{"formula": "cyclo[CCCCHCH]* → CCHCHCC* on Ru(10-15)", "xc": "rev-vdW-DF2", "remark": "this method missed its lab check", "activation barrier from the adsorbed reactant [eV]": 0.18}